Calculated properties

Crystal	Symmetry	System	Method	Remark	Result
elementary step *MoO₂F₂ + *BH₂ → *MoO₂F + *BH₂F on the Mo(110) surface	-	-	harmonic transition-state theory on RPBE//rev-vdW-DF2	the saddle is only one stage's, and another may be higher; DFT didn't follow the whole path	log10 of the site-normalized forward rate constant in s⁻¹ at unit coverages, 200 °C 3.0; log10 of the site-normalized forward rate constant in s⁻¹ at unit coverages, 300 °C 4.6; log10 of the site-normalized forward rate constant in s⁻¹ at unit coverages, 400 °C 5.8; log10 of the reverse reaction rate per site in s⁻¹ at unit coverages and 300 °C 5.0
A15 Mo₃Ge	-	at the r2SCAN equilibrium geometry	r²SCAN with spin–orbit coupling	-	⟨v_F⟩ 6.37 ×10⁵ m/s
surface reaction SiHF₃* → SiF₃* + H* on the Si-terminated MnP-type RhSi(011) surface (axes b < a < c)	-	-	rev-vdW-DF2	not checked against measurements	reaction energy for separately adsorbed reactants and products -0.94 eV
diamond cubic Si	No. 227	carbon–nitrogen defect pair (Cᵢ–Nᵢ), Cs geometry, charge q = 0	r2SCAN meta-GGA	-	N–Si separation averaged over 3 neighbours of the defect's nitrogen atom (64-site supercell, single-k-point sampling) 1.743 angstrom; C–Si separation averaged over 3 neighbours of the defect's carbon atom (64-site supercell, single-k-point sampling) 1.810 angstrom; total magnetic moment (spin contribution) 1 μ_B
BN	F-43m	interstitial Mo	r²SCAN with HSE06 band edges	a lower state may be missing; not converged with the cell's size; less sure for a partly filled d or f shell; a charge may not be stable; the host's gap may be too narrow	E(0/2-) - E_VBM 5.59 eV; E_CBM - E(0/2-) 0.20 eV
BPSG with an atomic ratio B:P:Si = 3:2:14 (modeled as Si₂₈B₆P₄O₇₅)	-	reaction P-O + NH3 → P-NH2 + H-O of one molecule with one P-O bond, at a representative 1.57 Å P–O bond, attacked P coordinated by 4 O, leaving O by 1 P and 1 Si, P–O–Si angle 138°	r²SCAN+rVV10	barely checked against measurements; the glass is a bond-switching model; probably about 0.2 eV too low, to judge by coupled cluster on molecules; the highest of 2 saddles; the H passes by way of another atom; a higher saddle may lie on the way	E_TS (vs. free gas + empty glass) 1.39 eV
reaction Ru(Me-amd)2(CO)2(g) → Ru(s) + 2 CH3NC(CH3)NCH2(g) + 2 CO(g) + H2(g)	-	Me-amd: N,N'-dimethylacetamidinate	rev-vdW-DF2	this method missed its lab check, putting depositions too far uphill	electronic contribution to the reaction energy 4.64 eV; ΔG_rxn (200 °C, each gas at 1 bar) 1.40 eV; ΔG_rxn (300 °C, each gas at 1 bar) 0.82 eV; ΔG_rxn (400 °C, each gas at 1 bar) 0.25 eV
hydroxylated α-cristobalite SiO₂(101) (4.9 single silanols/nm²)	-	reaction O-H* + MoCl5 → O-MoCl4* + HCl, supercell area of 1.63 nm²	rev-vdW-DF2//r²SCAN+rVV10	not checked against measurements	reaction energy to the adsorbed products, relative to the separated reactants -0.84 eV; overall reaction energy, separated reactants to separated products -0.44 eV; E_des of the gaseous product 0.40 eV
periodic (001) heterostructure of alternating SrTiO₃ and BaTiO₃ perovskite layers	-	1 and 1 cation planes in turn, stress-free, space group Cm	r²SCAN+rVV10	not checked against measurements	ECoN(Ba) 11.9; largest deviation of Ba from its ideal lattice site 0.07 angstrom; avg. bond distance for Ti 1.954 angstrom; minimum Ti bond distance d_min 1.863 angstrom; ECoN(Ti) 5.6; largest deviation of Ti from its ideal lattice site 0.16 angstrom
WC	No. 187	H trapped at a vacancy of C, hydrogen with 6 W and 8 C in its coordination shell	r2SCAN meta-GGA	-	q_Bader(H) -0.46 e; hydrogen atomic volume V from Bader partitioning 4.8 Å3
F_i in a-In-Ga-Zn-O (In:Ga:Zn = 2:2:1)	-	site occupied as fluoride at defect charge -1, F lying 1.99 Å from one Zn and 2.20 and 2.41 Å from two In cations, electron chemical potential at the CBM, ½F₂ reference state	r2SCAN meta-GGA	a learned potential made the glass; not checked against measurements; one site in one model	defect formation energy E^f[X^q] for q = -1 -2.78 eV
an isolated pair of neutral Zr and Hg atoms	-	lowest electronic state found, spin-unrestricted	scalar-relativistic r²SCAN	-	total spin squared ⟨S²⟩ at an interatomic distance of 1.4 Å 6.01; total spin squared ⟨S²⟩ at an interatomic distance of 1.5 Å 6.01; total spin squared ⟨S²⟩ at an interatomic distance of 1.6 Å 6.01; total spin squared ⟨S²⟩ at an interatomic distance of 1.8 Å 6.01; total spin squared ⟨S²⟩ at an interatomic distance of 2 Å 6.01; total spin squared ⟨S²⟩ at an interatomic distance of 2.2 Å 6.01